DFT results

Calculations on a neutral tantalum-site vacancy (V(Ta)) (next to 3 Mo and 11 Ta) in intermetallic Ta₇Mo in R3̄m (periodic cell with 32 atoms) with DFT-r2SCAN yield a largest shift of a host atom of 0.178 Å. With DFT-r2SCAN, we obtain for an arsenic-on-oxygen substitution (As(O)) (site 2 of 7) in triclinic Mg₂V₂O₇ (7.14% As doping) a lattice constant a of 4.854 Å, a lattice constant b of 5.548 Å, a lattice constant c of 11.41 Å, a mean distance from the doped site to its nearest neighbour of 1.906 Å and a change in volume per atom of 9.365 %. Calculations on a neutral interstitial lithium atom (Liᵢ) in rubidium sodium platinum arsenide (RbNaPtAs₂) in C2/c (30-atom simulation cell, with respect to the elemental phases) with MACE-MPA-0 (machine-learned potential) yield a formation energy of 0.27 eV. Calculations on a two-dimensional (2D) nanosheet of Mn₂GeI₆ with DFT-PBEsol yield an ionization energy of 5.46 eV. Calculations on CaMn₂NP (100) in Cmcm (7.1 Å thick film) with DFT-HSE06 (remark: doubtful) yield a spin polarisation near the Fermi level of 82.66 %. Calculations on intermetallic Ti₂AgAuZn₄ in P4/mmm with DFT-PBEsol yield a volume of 15.3 Å³ per atom. With WC, we obtain for the (100) surface of BaPdP in I41md (6.6 Å film) a work function of 2.55 eV. With r²SCAN+D3(BJ), we obtain for intermetallic Zr₄AuAg (110) in P4/mmm (9.2 Å thick film) a work function of 3.79 eV. Calculations on a bismuth-on-selenium substitution (Bi(Se)) (site 3 of 5) in NbMo₃S₃Se₅ in Cm (sublattice concentration 1/10) with mBEEF yield a density of states within about 0.4 eV of the Fermi level of 0.432 states/eV per atom. Calculations on the (010) surface plane of lead cadmium selenide (Pb₅CdSe₆) in C2/m (19.1 Å thick film) with DFT (LDA) yield a computed band gap of 0.53 eV. With MACE-MPA-0 (machine-learned potential), we obtain for a neutral phosphorus-site vacancy (V(P)) (site 4 of 5) in In₇P₅Sb₂ in R3m (42-atom simulation cell, with respect to the elemental phases) a formation energy of 1.74 eV. Calculations on the (11-20) surface of ScAgGa in P63/mmc (6.7 Å film) with DFT-PBEsol yield a density of states within about 0.2 eV of the Fermi level of 0.931 states/eV per atom. Calculations on cobalt nitride (Co₈N) in Fm3̄m with PBEsol+SOC yield a magnetic moment of 1.21 μB per atom. With DFT-PBEsol, we obtain for Sb substituting for Ga in Ti2GaN in P63/mmc (1 in 8) a substitution energy of 0.44 eV. With DFT-HSE06, we obtain for a bismuth-on-silicon substitution (Bi(Si)) in sillimanite (Al₂SiO₅) (sublattice concentration 1/4) a lattice constant a of 7.877 Å, a lattice constant b of 5.873 Å, a lattice constant c of 7.424 Å, a mean distance from the doped site to its 4 nearest neighbours of 2.056 Å and a change in volume per atom of 3.305 %. Calculations on a lanthanum-on-scandium substitution (La(Sc)) (site 2 of 4) in strontium scandium oxide (Sr₃Sc₄O₉) in R3 (sublattice concentration 1/8) with SG4 yield a computed widest gap near the Fermi level of 3.436 eV and a computed gap between filled and empty levels of 3.436 eV.